gaseous SiMe2Ph, name: dimethyl(phenyl)silicon by binary-encounter-Bethe (BEB) theory on G0W0 levels//ωB97X-D3(BJ) (remark: not checked against measurements) → electron-impact ionization rate constant (Maxwellian EEDF, Te = 2 eV) 1.2e-15 m³/s, electron-impact ionization rate constant (Maxwellian EEDF, Te = 3 eV) 7.2e-15 m³/s, electron-impact ionization rate constant (Maxwellian EEDF, Te = 5 eV) 4e-14 m³/s, electron-impact ionization rate constant (Maxwellian EEDF, Te = 10 eV) 1.9e-13 m³/s
gaseous Si(OMe)3(OAc), name: (acetato)trimethoxysilane by binary-encounter-Bethe (BEB) theory on Hartree-Fock orbitals with an ωB97M-V threshold (remark: not checked against measurements) → electron-impact ionization rate constant (Maxwellian EEDF, Te = 2 eV) 2.3e-16 m³/s, electron-impact ionization rate constant (Maxwellian EEDF, Te = 3 eV) 2.3e-15 m³/s, electron-impact ionization rate constant (Maxwellian EEDF, Te = 5 eV) 1.9e-14 m³/s
gaseous Mo(NMe2), name: (dimethylamido)molybdenum by binary-encounter-Bethe (BEB) theory on Hartree-Fock orbitals with an ωB97M-V threshold (remark: not checked against measurements) → electron-impact ionization rate constant (Maxwellian EEDF, Te = 2 eV) 1.5e-15 m³/s, electron-impact ionization rate constant (Maxwellian EEDF, Te = 3 eV) 7e-15 m³/s
gaseous GeS2, name: germanium disulfide by binary-encounter-Bethe (BEB) theory on G0W0 levels//ωB97X-D3(BJ) (remark: not checked against measurements) → electron-impact ionization rate constant (Maxwellian EEDF, Te = 2 eV) 4.4e-16 m³/s, electron-impact ionization rate constant (Maxwellian EEDF, Te = 3 eV) 3.4e-15 m³/s, electron-impact ionization rate constant (Maxwellian EEDF, Te = 5 eV) 2.1e-14 m³/s, electron-impact ionization rate constant (Maxwellian EEDF, Te = 10 eV) 9.4e-14 m³/s
gaseous Mo(Me-amd)2, name: bis(N,N'-dimethylacetamidinato)molybdenum by binary-encounter-Bethe (BEB) theory on G0W0 levels//ωB97X-D3(BJ) (remark: not checked against measurements) → electron-impact ionization rate constant (Maxwellian EEDF, Te = 2 eV) 3.4e-15 m³/s, electron-impact ionization rate constant (Maxwellian EEDF, Te = 3 eV) 1.7e-14 m³/s, electron-impact ionization rate constant (Maxwellian EEDF, Te = 5 eV) 7.7e-14 m³/s, electron-impact ionization rate constant (Maxwellian EEDF, Te = 10 eV) 3.2e-13 m³/s
gaseous LuBr3, name: lutetium tribromide by binary-encounter-Bethe (BEB) theory on G0W0 levels//ωB97X-D3(BJ) (remark: not checked against measurements) → electron-impact ionization rate constant (Maxwellian EEDF, Te = 2 eV) 5.1e-16 m³/s, electron-impact ionization rate constant (Maxwellian EEDF, Te = 3 eV) 4.4e-15 m³/s, electron-impact ionization rate constant (Maxwellian EEDF, Te = 5 eV) 2.8e-14 m³/s, electron-impact ionization rate constant (Maxwellian EEDF, Te = 10 eV) 1.3e-13 m³/s
gaseous SiS, name: silicon monosulfide by binary-encounter-Bethe (BEB) theory on G0W0 levels//ωB97X-D3(BJ) (remark: not checked against measurements) → electron-impact ionization rate constant (Maxwellian EEDF, Te = 2 eV) 3.3e-16 m³/s, electron-impact ionization rate constant (Maxwellian EEDF, Te = 3 eV) 2.6e-15 m³/s, electron-impact ionization rate constant (Maxwellian EEDF, Te = 5 eV) 1.5e-14 m³/s, electron-impact ionization rate constant (Maxwellian EEDF, Te = 10 eV) 6.8e-14 m³/s
gaseous CI, name: iodomethylidyne radical by binary-encounter-Bethe (BEB) theory on G0W0 levels//ωB97X-D3(BJ) (remark: not checked against measurements) → electron-impact ionization rate constant (Maxwellian EEDF, Te = 2 eV) 3e-16 m³/s, electron-impact ionization rate constant (Maxwellian EEDF, Te = 3 eV) 2.3e-15 m³/s, electron-impact ionization rate constant (Maxwellian EEDF, Te = 5 eV) 1.3e-14 m³/s, electron-impact ionization rate constant (Maxwellian EEDF, Te = 10 eV) 6.1e-14 m³/s
gaseous MnO(OH), name: hydroxooxomanganese by binary-encounter-Bethe (BEB) theory on G0W0 levels//ωB97X-D3(BJ) (remark: not checked against measurements; spin-contaminated) → electron-impact ionization rate constant (Maxwellian EEDF, Te = 2 eV) 1.4e-16 m³/s, electron-impact ionization rate constant (Maxwellian EEDF, Te = 3 eV) 1.3e-15 m³/s, electron-impact ionization rate constant (Maxwellian EEDF, Te = 5 eV) 8.7e-15 m³/s, electron-impact ionization rate constant (Maxwellian EEDF, Te = 10 eV) 4.6e-14 m³/s
gaseous SiCl2Br, name: bromodichlorosilyl radical by binary-encounter-Bethe (BEB) theory on G0W0 levels//ωB97X-D3(BJ) (remark: not checked against measurements) → electron-impact ionization rate constant (Maxwellian EEDF, Te = 2 eV) 3.4e-16 m³/s, electron-impact ionization rate constant (Maxwellian EEDF, Te = 3 eV) 3e-15 m³/s, electron-impact ionization rate constant (Maxwellian EEDF, Te = 5 eV) 2e-14 m³/s, electron-impact ionization rate constant (Maxwellian EEDF, Te = 10 eV) 1e-13 m³/s
gaseous La(allyl)3, name: tris(allyl)lanthanum by binary-encounter-Bethe (BEB) theory on G0W0 levels//ωB97X-D3(BJ) (remark: not checked against measurements) → electron-impact ionization rate constant (Maxwellian EEDF, Te = 2 eV) 2.4e-15 m³/s, electron-impact ionization rate constant (Maxwellian EEDF, Te = 3 eV) 1.3e-14 m³/s, electron-impact ionization rate constant (Maxwellian EEDF, Te = 5 eV) 6.1e-14 m³/s, electron-impact ionization rate constant (Maxwellian EEDF, Te = 10 eV) 2.6e-13 m³/s
gaseous Cu(acac)(C2Me2), name: (acetylacetonato)(2-butyne)copper by binary-encounter-Bethe (BEB) theory on G0W0 levels//ωB97X-D3(BJ) (remark: not checked against measurements) → electron-impact ionization rate constant (Maxwellian EEDF, Te = 2 eV) 9.1e-16 m³/s, electron-impact ionization rate constant (Maxwellian EEDF, Te = 3 eV) 6.2e-15 m³/s, electron-impact ionization rate constant (Maxwellian EEDF, Te = 5 eV) 3.7e-14 m³/s, electron-impact ionization rate constant (Maxwellian EEDF, Te = 10 eV) 1.9e-13 m³/s
gaseous B(NH2)(NHtBu)2, name: aminobis(tert-butylamino)borane by binary-encounter-Bethe (BEB) theory on G0W0 levels//ωB97X-D3(BJ) (remark: not checked against measurements) → electron-impact ionization rate constant (Maxwellian EEDF, Te = 2 eV) 8.9e-16 m³/s, electron-impact ionization rate constant (Maxwellian EEDF, Te = 3 eV) 6.8e-15 m³/s, electron-impact ionization rate constant (Maxwellian EEDF, Te = 5 eV) 4.4e-14 m³/s, electron-impact ionization rate constant (Maxwellian EEDF, Te = 10 eV) 2.3e-13 m³/s
gaseous ReO2Me, name: methyldioxorhenium by binary-encounter-Bethe (BEB) theory on G0W0 levels//ωB97X-D3(BJ) (remark: not checked against measurements) → electron-impact ionization rate constant (Maxwellian EEDF, Te = 2 eV) 2.9e-16 m³/s, electron-impact ionization rate constant (Maxwellian EEDF, Te = 3 eV) 2.2e-15 m³/s, electron-impact ionization rate constant (Maxwellian EEDF, Te = 5 eV) 1.4e-14 m³/s, electron-impact ionization rate constant (Maxwellian EEDF, Te = 10 eV) 7.4e-14 m³/s
gaseous TiCl3(OiPr), name: trichloro(isopropoxo)titanium by binary-encounter-Bethe (BEB) theory on Hartree-Fock orbitals with an ωB97M-V threshold (remark: not checked against measurements) → electron-impact ionization rate constant (Maxwellian EEDF, Te = 2 eV) 2.5e-16 m³/s
gaseous CS, name: carbon monosulfide by binary-encounter-Bethe (BEB) theory on G0W0 levels//ωB97X-D3(BJ) (remark: not checked against measurements) → electron-impact ionization rate constant (Maxwellian EEDF, Te = 2 eV) 7.9e-17 m³/s, electron-impact ionization rate constant (Maxwellian EEDF, Te = 3 eV) 8.4e-16 m³/s, electron-impact ionization rate constant (Maxwellian EEDF, Te = 5 eV) 6.3e-15 m³/s, electron-impact ionization rate constant (Maxwellian EEDF, Te = 10 eV) 3.5e-14 m³/s
gaseous Rh(allyl)2, name: bis(allyl)rhodium by binary-encounter-Bethe (BEB) theory on G0W0 levels//ωB97X-D3(BJ) (remark: not checked against measurements) → electron-impact ionization rate constant (Maxwellian EEDF, Te = 2 eV) 1.4e-15 m³/s, electron-impact ionization rate constant (Maxwellian EEDF, Te = 3 eV) 8.5e-15 m³/s, electron-impact ionization rate constant (Maxwellian EEDF, Te = 5 eV) 4.3e-14 m³/s, electron-impact ionization rate constant (Maxwellian EEDF, Te = 10 eV) 1.9e-13 m³/s
gaseous HCO, name: formyl radical by binary-encounter-Bethe (BEB) theory on G0W0 levels//ωB97X-D3(BJ) (remark: not checked against measurements) → electron-impact ionization rate constant (Maxwellian EEDF, Te = 2 eV) 6.9e-17 m³/s, electron-impact ionization rate constant (Maxwellian EEDF, Te = 3 eV) 5.3e-16 m³/s, electron-impact ionization rate constant (Maxwellian EEDF, Te = 5 eV) 3.5e-15 m³/s, electron-impact ionization rate constant (Maxwellian EEDF, Te = 10 eV) 2e-14 m³/s
gaseous Ru(CO)(CNMe), name: carbonyl(methyl isocyanide)ruthenium by binary-encounter-Bethe (BEB) theory on G0W0 levels//ωB97X-D3(BJ) (remark: not checked against measurements; a ground state's spin is unsure) → electron-impact ionization rate constant (Maxwellian EEDF, Te = 2 eV) 2e-15 m³/s, electron-impact ionization rate constant (Maxwellian EEDF, Te = 3 eV) 9.3e-15 m³/s, electron-impact ionization rate constant (Maxwellian EEDF, Te = 5 eV) 4e-14 m³/s, electron-impact ionization rate constant (Maxwellian EEDF, Te = 10 eV) 1.6e-13 m³/s
gaseous SiMe2(vinyl), name: dimethyl(vinyl)silicon by binary-encounter-Bethe (BEB) theory on G0W0 levels//ωB97X-D3(BJ) (remark: not checked against measurements) → electron-impact ionization rate constant (Maxwellian EEDF, Te = 2 eV) 7.4e-16 m³/s, electron-impact ionization rate constant (Maxwellian EEDF, Te = 3 eV) 4.6e-15 m³/s, electron-impact ionization rate constant (Maxwellian EEDF, Te = 5 eV) 2.5e-14 m³/s, electron-impact ionization rate constant (Maxwellian EEDF, Te = 10 eV) 1.2e-13 m³/s
gaseous SnF3Cl, name: chlorotrifluorotin by binary-encounter-Bethe (BEB) theory on G0W0 levels//ωB97X-D3(BJ) (remark: not checked against measurements) → electron-impact ionization rate constant (Maxwellian EEDF, Te = 2 eV) 4.3e-17 m³/s, electron-impact ionization rate constant (Maxwellian EEDF, Te = 3 eV) 6.4e-16 m³/s, electron-impact ionization rate constant (Maxwellian EEDF, Te = 5 eV) 6.5e-15 m³/s, electron-impact ionization rate constant (Maxwellian EEDF, Te = 10 eV) 4.6e-14 m³/s
gaseous WOCl4(OMe2), name: tetrachloro(dimethyl ether)oxotungsten by binary-encounter-Bethe (BEB) theory on G0W0 levels//ωB97X-D3(BJ) (remark: not checked against measurements) → electron-impact ionization rate constant (Maxwellian EEDF, Te = 2 eV) 4.7e-16 m³/s, electron-impact ionization rate constant (Maxwellian EEDF, Te = 3 eV) 4.6e-15 m³/s, electron-impact ionization rate constant (Maxwellian EEDF, Te = 5 eV) 3.3e-14 m³/s, electron-impact ionization rate constant (Maxwellian EEDF, Te = 10 eV) 1.8e-13 m³/s
gaseous BrNO, name: nitrosyl bromide by binary-encounter-Bethe (BEB) theory on G0W0 levels//ωB97X-D3(BJ) (remark: not checked against measurements) → electron-impact ionization rate constant (Maxwellian EEDF, Te = 2 eV) 2.3e-16 m³/s, electron-impact ionization rate constant (Maxwellian EEDF, Te = 3 eV) 1.9e-15 m³/s, electron-impact ionization rate constant (Maxwellian EEDF, Te = 5 eV) 1.1e-14 m³/s, electron-impact ionization rate constant (Maxwellian EEDF, Te = 10 eV) 5.5e-14 m³/s
gaseous AsN, name: arsenic mononitride by binary-encounter-Bethe (BEB) theory on G0W0 levels//ωB97X-D3(BJ) (remark: not checked against measurements) → electron-impact ionization rate constant (Maxwellian EEDF, Te = 2 eV) 1.4e-16 m³/s, electron-impact ionization rate constant (Maxwellian EEDF, Te = 3 eV) 1.2e-15 m³/s, electron-impact ionization rate constant (Maxwellian EEDF, Te = 5 eV) 8.2e-15 m³/s, electron-impact ionization rate constant (Maxwellian EEDF, Te = 10 eV) 4.1e-14 m³/s
gaseous GeMe3(iPr), name: isopropyltrimethylgermane by binary-encounter-Bethe (BEB) theory on G0W0 levels//ωB97X-D3(BJ) (remark: not checked against measurements) → electron-impact ionization rate constant (Maxwellian EEDF, Te = 2 eV) 5e-16 m³/s, electron-impact ionization rate constant (Maxwellian EEDF, Te = 3 eV) 4.4e-15 m³/s, electron-impact ionization rate constant (Maxwellian EEDF, Te = 5 eV) 3e-14 m³/s, electron-impact ionization rate constant (Maxwellian EEDF, Te = 10 eV) 1.6e-13 m³/s
gaseous InMeBr2, name: dibromo(methyl)indium by binary-encounter-Bethe (BEB) theory on G0W0 levels//ωB97X-D3(BJ) (remark: not checked against measurements) → electron-impact ionization rate constant (Maxwellian EEDF, Te = 2 eV) 5.2e-16 m³/s, electron-impact ionization rate constant (Maxwellian EEDF, Te = 3 eV) 4.2e-15 m³/s, electron-impact ionization rate constant (Maxwellian EEDF, Te = 5 eV) 2.6e-14 m³/s, electron-impact ionization rate constant (Maxwellian EEDF, Te = 10 eV) 1.2e-13 m³/s
gaseous ScH(OiPr)2, name: hydridodiisopropoxoscandium by binary-encounter-Bethe (BEB) theory on G0W0 levels//ωB97X-D3(BJ) (remark: not checked against measurements) → electron-impact ionization rate constant (Maxwellian EEDF, Te = 2 eV) 6.2e-16 m³/s, electron-impact ionization rate constant (Maxwellian EEDF, Te = 3 eV) 5.1e-15 m³/s, electron-impact ionization rate constant (Maxwellian EEDF, Te = 5 eV) 3.3e-14 m³/s, electron-impact ionization rate constant (Maxwellian EEDF, Te = 10 eV) 1.7e-13 m³/s
gaseous TaH3, name: tantalum trihydride by binary-encounter-Bethe (BEB) theory on Hartree-Fock orbitals with an ωB97M-V threshold (remark: not checked against measurements) → electron-impact ionization rate constant (Maxwellian EEDF, Te = 2 eV) 4.2e-16 m³/s, electron-impact ionization rate constant (Maxwellian EEDF, Te = 3 eV) 2.8e-15 m³/s, electron-impact ionization rate constant (Maxwellian EEDF, Te = 5 eV) 1.5e-14 m³/s
gaseous WO3, name: tungsten trioxide by binary-encounter-Bethe (BEB) theory on G0W0 levels//ωB97X-D3(BJ) (remark: not checked against measurements) → electron-impact ionization rate constant (Maxwellian EEDF, Te = 2 eV) 1.3e-16 m³/s, electron-impact ionization rate constant (Maxwellian EEDF, Te = 3 eV) 1.3e-15 m³/s, electron-impact ionization rate constant (Maxwellian EEDF, Te = 5 eV) 1e-14 m³/s, electron-impact ionization rate constant (Maxwellian EEDF, Te = 10 eV) 5.8e-14 m³/s
gaseous IrCp(thf), name: (cyclopentadienyl)(tetrahydrofuran)iridium by binary-encounter-Bethe (BEB) theory on Hartree-Fock orbitals with an ωB97M-V threshold (remark: not checked against measurements; a ground state's spin is unsure) → electron-impact ionization rate constant (Maxwellian EEDF, Te = 2 eV) 2.9e-15 m³/s, electron-impact ionization rate constant (Maxwellian EEDF, Te = 3 eV) 1.3e-14 m³/s
gaseous MgH(OMe), name: hydrido(methoxo)magnesium by binary-encounter-Bethe (BEB) theory on G0W0 levels//ωB97X-D3(BJ) (remark: not checked against measurements) → electron-impact ionization rate constant (Maxwellian EEDF, Te = 2 eV) 3.1e-16 m³/s, electron-impact ionization rate constant (Maxwellian EEDF, Te = 3 eV) 2.3e-15 m³/s, electron-impact ionization rate constant (Maxwellian EEDF, Te = 5 eV) 1.4e-14 m³/s, electron-impact ionization rate constant (Maxwellian EEDF, Te = 10 eV) 6.6e-14 m³/s
gaseous Al(OMe)3, name: trimethoxoaluminium by binary-encounter-Bethe (BEB) theory on G0W0 levels//ωB97X-D3(BJ) (remark: not checked against measurements) → electron-impact ionization rate constant (Maxwellian EEDF, Te = 2 eV) 2.7e-16 m³/s, electron-impact ionization rate constant (Maxwellian EEDF, Te = 3 eV) 2.6e-15 m³/s, electron-impact ionization rate constant (Maxwellian EEDF, Te = 5 eV) 1.9e-14 m³/s, electron-impact ionization rate constant (Maxwellian EEDF, Te = 10 eV) 1.1e-13 m³/s